{"formula": "β-Pb3P2O8", "sg": "R-3m", "xc": "rev-vdW-DF2", "hole effective mass (harmonic mean over directions) [m₀]": 1.753}
{"formula": "tetragonal ordered SnS0.4Se0.2Te0.4", "sg": "I4mm, tetragonal", "case": "at the lattice parameters of Pb5S2SeTe2", "xc": "optB88-vdW", "hole effective mass (harmonic mean over directions) [m₀]": 0.402}